Mg diffusion along the Σ5 (001) twist grain boundary in fcc Al by GGA-PBEsol (remark: the same calculation in r2SCAN missed its lab check) => activation energy including any defect formation (along [310]) 0.91 eV, activation energy including any defect formation (along [-130]) 0.96 eV, activation energy in the easiest direction minus the bulk's -0.41 eV, activation energy in the easiest direction minus the bulk's, plus the segregation energy -0.62 eV